compound  symmetry  case  theory  remark  result
zinc-blende GaAs  F-43m  Pd on Ga's site, charge -1, spin 1, about C3v symmetry, nucleus: As with 4 Ga at 2.44 to 2.45 Å, 6.25 Å from the atom with the most spin, mean of 3 alike  HSE06  the ground state is unsure; sensitive to the k-mesh; rough, as it's sensitive to the k-mesh  ⁷⁵As NQCC -8.48 MHz; quadrupolar asymmetry parameter ηQ 0.84
diamond (C)  -  substitutional As dopant paired with interstitial C, charge +2, spin 1/2, about Cs symmetry, nucleus: As with 4 C at 1.78 to 1.82 Å, part of the defect, 2.35 Å from the atom with the most spin  PBEsol on HSE06 geometries  -  ⁷⁵As NQCC 39.9 MHz; spin density integrated over the atom's Voronoi cell 0.025 electrons